First-principles data

[r²SCAN] Hf₃Au₂Ga₄ (C2/m): Hf 5d electron count per atom (filled states) = 3.1, centroid of the occupied Hf 5d PDOS (EF = 0) = -2.58 eV, Au 5d electron count per atom (filled states) = 9.4, centroid of the occupied Au 5d PDOS (EF = 0) = -5.74 eV, Ga 4s electron count per atom (filled states) = 1.0, centroid of the occupied Ga 4s PDOS (EF = 0) = -7.57 eV
[r²SCAN] B2 MgO: O 2p electron count per atom (filled states) = 5.5, VBM-referenced center of mass of the occupied O 2p partial DOS = -2.82 eV
[r2SCAN+U] BaCoPaO₅ (C2/c): Ba 5p electron count per atom (filled states) = 5.9, VBM-referenced center of mass of the occupied Ba 5p partial DOS = -10.69 eV, Co 3d electron count per atom (filled states) = 6.8, VBM-referenced center of mass of the occupied Co 3d partial DOS = -4.41 eV, Pa 6d electron count per atom (filled states) = 1.6, VBM-referenced center of mass of the occupied Pa 6d partial DOS = -3.21 eV
[r²SCAN] Mg₂ZrRh₄Ga (P4/mmm): Ga 4p electron count per atom (filled states) = 2.5, centroid of the occupied Ga 4p PDOS (EF = 0) = -3.53 eV
[r²SCAN] Pd4P (I41/a): Pd 4d electron count per atom (filled states) = 9.2, centroid of the occupied Pd 4d PDOS (EF = 0) = -3.00 eV, P 3p electron count per atom (filled states) = 3.3, centroid of the occupied P 3p PDOS (EF = 0) = -5.80 eV
[r²SCAN] HfTi₂Rh₅ (Pbam): Hf 5d electron count per atom (filled states) = 2.9, centroid of the occupied Hf 5d PDOS (EF = 0) = -3.29 eV, Ti 3d electron count per atom (filled states) = 2.7, centroid of the occupied Ti 3d PDOS (EF = 0) = -2.60 eV, Rh 4d electron count per atom (filled states) = 8.3, centroid of the occupied Rh 4d PDOS (EF = 0) = -2.93 eV
[r²SCAN] LiNbO3-type MgTiO₃ (R3c): Ti 3d electron count per atom (filled states) = 2.0, VBM-referenced center of mass of the occupied Ti 3d partial DOS = -2.70 eV, O 2p electron count per atom (filled states) = 5.1, VBM-referenced center of mass of the occupied O 2p partial DOS = -1.86 eV
[r2SCAN+U+rVV10] Mo3SCl7 (P3m1): Mo 4d electron count per atom (filled states) = 4.6, VBM-referenced center of mass of the occupied Mo 4d partial DOS = -3.03 eV, S 3p electron count per atom (filled states) = 4.5, VBM-referenced center of mass of the occupied S 3p partial DOS = -2.14 eV, Cl 3p electron count per atom (filled states) = 5.4, VBM-referenced center of mass of the occupied Cl 3p partial DOS = -3.20 eV
[r2SCAN+rVV10] C₁₅H₁₃NO (Cc): N 2p electron count per atom (filled states) = 3.7, VBM-referenced center of mass of the occupied N 2p partial DOS = -6.30 eV
[r²SCAN] La₂MgIr₂Al (Ibam): Al 3p electron count per atom (filled states) = 2.1, centroid of the occupied Al 3p PDOS (EF = 0) = -3.74 eV
[r²SCAN] ScPd₈Sb₂ (C2/m): Sc 3d electron count per atom (filled states) = 1.6, centroid of the occupied Sc 3d PDOS (EF = 0) = -2.53 eV, Pd 4d electron count per atom (filled states) = 9.4, centroid of the occupied Pd 4d PDOS (EF = 0) = -2.84 eV, Sb 5s electron count per atom (filled states) = 1.6, centroid of the occupied Sb 5s PDOS (EF = 0) = -9.95 eV
[r²SCAN] Hf₄ZrCu (P4/mmm): Hf 5d electron count per atom (filled states) = 3.1, centroid of the occupied Hf 5d PDOS (EF = 0) = -1.72 eV, Zr 4d electron count per atom (filled states) = 3.1, centroid of the occupied Zr 4d PDOS (EF = 0) = -1.38 eV, Cu 3d electron count per atom (filled states) = 9.6, centroid of the occupied Cu 3d PDOS (EF = 0) = -3.60 eV
[r2SCAN+U] Sr₃LaMn₂Ti₂O₁₂ (R3̄m): Ti 3d electron count per atom (filled states) = 1.9, VBM-referenced center of mass of the occupied Ti 3d partial DOS = -4.45 eV, O 2p electron count per atom (filled states) = 5.0, VBM-referenced center of mass of the occupied O 2p partial DOS = -3.40 eV
[r2SCAN+U] RaMnF6 (R-3m): Mn 3d electron count per atom (filled states) = 4.6, VBM-referenced center of mass of the occupied Mn 3d partial DOS = -3.31 eV, F 2p electron count per atom (filled states) = 5.6, VBM-referenced center of mass of the occupied F 2p partial DOS = -1.83 eV
[r2SCAN+rVV10] Ta₂MoTe₆ (C2/m): Ta 5d electron count per atom (filled states) = 4.1, centroid of the occupied Ta 5d PDOS (EF = 0) = -2.67 eV, Mo 4d electron count per atom (filled states) = 5.5, centroid of the occupied Mo 4d PDOS (EF = 0) = -2.25 eV, Te 5s electron count per atom (filled states) = 1.8, centroid of the occupied Te 5s PDOS (EF = 0) = -11.41 eV
[r2SCAN+rVV10] InSb₃S₆ (Cmc2₁): S 3p electron count per atom (filled states) = 4.6, VBM-referenced center of mass of the occupied S 3p partial DOS = -2.35 eV